{"formula": "delafossite CuGaO2", "sg": "R-3m", "case": "-0.5% biaxial strain in the (10-10) plane", "xc": "r²SCAN", "strain energy [meV atom⁻¹]": 0.721, "average in-plane stress (σ_xx + σ_yy)/2 (tensile > 0) [GPa]": -2.140}
{"formula": "GaS", "sg": "R-3m", "case": "-2% uniaxial strain along [11-20]", "xc": "r²SCAN+D3(BJ)", "strain energy [meV atom⁻¹]": 3.219, "uniaxial stress (tension positive) [GPa]": -2.339}
{"formula": "ordered GaP0.5Sb0.5", "sg": "No. 160", "case": "+1.2% biaxial strain in the (0001) plane", "xc": "MACE-MPA-0 (machine-learned potential)", "strain energy [meV atom⁻¹]": 2.590, "average in-plane stress (σ_xx + σ_yy)/2 (tensile > 0) [GPa]": 1.364}
{"formula": "HgAg2Br2I2", "sg": "No. 1", "case": "+1.5% biaxial strain in the (010) plane, other dimensions held", "xc": "AM05", "strain energy [meV atom⁻¹]": 1.370, "average in-plane stress (σ_xx + σ_yy)/2 (tensile > 0) [GPa]": 0.399}
{"formula": "Zn3S2Se", "sg": "No. 119", "case": "-1.5% biaxial strain in the (100) plane", "xc": "r²SCAN", "strain energy [meV atom⁻¹]": 4.123, "average in-plane stress (σ_xx + σ_yy)/2 (tensile > 0) [GPa]": -2.081}
{"formula": "AlLaLi2O4", "sg": "No. 121", "case": "+0.8% biaxial strain in the (110) plane", "xc": "LDA", "strain energy [meV atom⁻¹]": 0.710, "average in-plane stress (σ_xx + σ_yy)/2 (tensile > 0) [GPa]": 1.498}
{"formula": "CaB2SiO6", "sg": "R-3", "case": "+2% biaxial strain in the (11-20) plane", "xc": "GGA-PBEsol", "strain energy [meV atom⁻¹]": 6.648, "average in-plane stress (σ_xx + σ_yy)/2 (tensile > 0) [GPa]": 5.479}
{"formula": "wurtzite-derived MoZn3N4", "case": "-3% biaxial strain in the (001) plane", "xc": "GGA-PBEsol", "strain energy [meV atom⁻¹]": 19.49, "average in-plane stress (σ_xx + σ_yy)/2 (tensile > 0) [GPa]": -8.903}
{"formula": "Cd2Hg3Te5", "sg": "R3m", "case": "-2% biaxial strain in the (0001) plane", "xc": "SevenNet-l3i5 (machine-learned potential)", "strain energy [meV atom⁻¹]": 5.875, "average in-plane stress (σ_xx + σ_yy)/2 (tensile > 0) [GPa]": -1.310}
{"formula": "BiSc3SeTe5", "sg": "No. 8", "case": "+2% biaxial strain in the (100) plane, other dimensions held", "xc": "vdW-DF2", "strain energy [meV atom⁻¹]": 6.058, "average in-plane stress (σ_xx + σ_yy)/2 (tensile > 0) [GPa]": 1.436}
{"formula": "BiMgBaF", "sg": "No. 129", "case": "+2% biaxial strain in the (001) plane", "xc": "PET-MAD-S 1.6 (machine-learned potential)", "strain energy [meV atom⁻¹]": 3.839, "average in-plane stress (σ_xx + σ_yy)/2 (tensile > 0) [GPa]": 1.153}
{"formula": "Sr2AsBr", "sg": "R-3m", "case": "+1.2% biaxial strain in the (0001) plane", "xc": "mBEEF", "strain energy [meV atom⁻¹]": 1.696, "average in-plane stress (σ_xx + σ_yy)/2 (tensile > 0) [GPa]": 0.793}